CdRuY<sub>4</sub> (F-43m) by r²SCAN => bulk modulus 61 GPa